Calculated properties

crystal; case; theory; remark; C_Q (e²qQ/h) of ¹⁷O [MHz]; asymmetry η_Q of the quadrupole coupling tensor
amorphous InGaZnO₄ cooled from the melt at 3 K/ps; "O atom (of a hydroxyl; neighbours In at 2.11 Å (which has 6 O), In at 2.14 Å (6 O); H at 0.980 Å; 0.98 Å from the defect) at interstitial H (charge +1; as a hydroxyl; nearest metals In at 2.6 Å, Zn at 2.6 Å, In at 2.6 Å, Ga at 2.7 Å and Zn at 2.9 Å)"; r2SCAN; "such values missed their lab check; a learned potential made the glass; includes a lasting rearrangement of the glass; the sign means little, as η is near 1"; 6.59; 0.76